Computed values

Task: estimate the r2SCAN + Landauer transport result for NiAl (CsCl prototype) with Al replaced by P at the Σ5 [001](210) STGB (1.36 solutes per nm² of boundary) (remark: this method missed its lab check on pure metals' clean boundaries; may not be converged).
Answer: excess specific resistance relative to the clean boundary 0.019 fΩ m², specific resistance 0.836 fΩ m², mean electron reflection probability 45.9 % and areal Landauer conductance 0.5497 ×10¹⁵ S/m²